With PET-OMat-S (machine-learned potential), we obtain for NaBiSe$_2$ (R$\bar{3}$m, #166) a formation energy of -0.73 eV per atom. Calculations on Nb3Ta4Mo (P4/mmm) with DFT-r2SCAN yield a formation energy of -0.04 eV per atom.